First-principles data

In₄PAs₂Sb (P4̄m2), germanium replacing phosphorus, site fraction 1/4 by PBEsol → substitution energy E_sub 1.01 eV
MoSn₂ (I4/mcm), germanium replacing tin, site fraction 1/16 by r2SCAN → substitution energy E_sub 0.20 eV
InSbO3 (R3m), Pb substituting for Sb, 1 in 7 by MACE-MPA-0 (machine-learned potential) → substitution energy E_sub 0.87 eV
LaY₅N₆ (C2/m), scandium replacing yttrium (site 2 of 3), site fraction 1/20 by r2SCAN → substitution energy E_sub 0.20 eV
TaIrCoAl (R3m), zinc replacing aluminum, site fraction 1/8 by MACE-MPA-0 (machine-learned potential) → substitution energy E_sub 0.56 eV
Cd₄HgSeTe₄ (Cm), vanadium replacing cadmium (site 4 of 4), site fraction 1/12 by PBEsol → substitution energy E_sub 1.47 eV
Ca2TiRh4As3 (P-4m2), P substituting for As (4-fold site), 1 in 9 by r2SCAN → substitution energy E_sub -0.31 eV
Ga₃AlN₃P (Pm), zinc replacing gallium (site 1 of 3), site fraction 1/12 by r2SCAN+D3(BJ)-ATM → substitution energy E_sub 0.67 eV
Ta₃TeI₇ (P6₃mc), bromine replacing iodine (site 2 of 3), site fraction 1/28 by r2SCAN+D3(BJ) → substitution energy E_sub -0.59 eV
Y₄Ag₃Zn (P4/mmm), gold replacing zinc, site fraction 1/4 by optB88-vdW (remark: doubtful: it includes the strain energy of another functional's geometry) → substitution energy E_sub -1.06 eV
RbBC4N4 (I41/a), In substituting for B, 1 in 4 by BEEF-vdW (remark: doubtful: it includes the strain energy of another functional's geometry) → substitution energy E_sub 2.11 eV
Rh₃S₈ (R3̄), phosphorus replacing sulfur (4-fold site), site fraction 1/24 by LAK (remark: doubtful: it includes the strain energy of another functional's geometry) → substitution energy E_sub -1.09 eV